HSE06 predicts that the AgAlLaY(110) surface (P4mm, No. 99) (7.6 Å thick) (remark: doubtful: it includes the strain energy of another functional's geometry) has a surface energy σ of 1.01 J/m2. MEAM (force field) predicts that the Co6Ti7(10-11) surface (R-3m, No. 166) (8.3 Å thick) has a surface energy σ of 2.71 J/m2.